DFT results

Mn2BeLi5N3S(010) surface (Pc, No. 7); r2SCAN; surface energy: 0.9 J/m²
Be3Ba4Si20(111) surface (Pm-3n, No. 223), alternative slab cut; r2SCAN; surface energy: 1.0 J/m²
ThSe2(011) surface (Pnma, No. 62); r2SCAN+rVV10; surface energy: 0.7 J/m²
LiSi2N3(010) surface (Cmc21, No. 36); r2SCAN; surface energy: 2.1 J/m²
Rb3K11Se3P4O16(10-1) surface (P1, No. 1); r2SCAN; surface energy: 0.2 J/m²
BiTaCl8 (C2/c), (13-1) surface; r2SCAN+rVV10; surface energy: 0.1 J/m²
chalcopyrite MgSiAs2(116) surface; r2SCAN; surface energy: 0.9 J/m²
Na4Li7Cu3SnTe9 (C2221), (710) surface; r2SCAN; surface energy: 0.3 J/m²
Mn3AgAsTe2 (P4/nmm), (203) surface; r2SCAN+rVV10; surface energy: 0.8 J/m²
CdSrI4(110) surface (Cmcm, No. 63); r2SCAN; surface energy: 0.1 J/m²
Mn2Cr3(110) surface (I4/mmm, No. 139); r2SCAN+rVV10; surface energy: 2.4 J/m²
LiNa4H5(011) surface (Immm, No. 71); r2SCAN; surface energy: 0.3 J/m²